DFT results

Co2AlGe2 [P-3m1], +2% biaxial strain parallel to (0001) / DFT (LDA) / atomic volume 13 Å³ per atom
AuRhSe2 [R-3m] / vdW-DF-C09 / atomic volume 22 Å³ per atom
IrSnSe4 [C2/m], -1.6% biaxial strain parallel to (100) / r²SCAN+D3(BJ) / atomic volume 23 Å³ per atom
MoNbAl6 [Cmmm] / MACE-MPA-0 (machine-learned potential) / atomic volume 15 Å³ per atom
Ga2BAlN3P [Pm] / hybrid DFT (HSE06) / atomic volume 11 Å³ per atom
Ga2AlBP4 [P3m1], +3% biaxial strain in the (10-10) plane / GFN1-xTB (tight binding) / atomic volume 20 Å³ per atom
NiPdAg4 [Pmmm] / hybrid DFT (HSE06) / atomic volume 16 Å³ per atom
Ba2Rh2Si3Ge3 [C2], -0.75% uniaxial deformation along [001] / DFT-PBEsol / atomic volume 20 Å³ per atom